hybrid DFT (HSE06) predicts that substitutional Nb on the Sn site in Sr<sub>2</sub>SnF<sub>8</sub> (#12) (1-in-4 replacement) (remark: doubtful: two programs disagree under PBEsol) has a largest local spin magnetic moment μ<sub>spin</sub> of 0.560 Bohr magnetons.
DFT (r2SCAN) gives substitutional Pt on the Si site in AlB2-type YSi<sub>2</sub> (1-in-16 replacement) a substitution energy E<sub>sub</sub> of -3.7 eV.
CHGNet 0.3.0 (machine-learned potential) predicts that a (110)-oriented Hf<sub>5</sub>Fe<sub>4</sub>Zn surface (#123) (8.8 Å thick film) has a specific surface energy of 1.1 J m-2.
vdW-DF3-opt2 gives substitutional Hf on the Ta site in TaCuGa<sub>2</sub> (#123) (1-in-8 replacement) a near-Fermi-level density of states (DOS, window half-width ≈ 0.4 eV) of 0.246 states/eV per atom.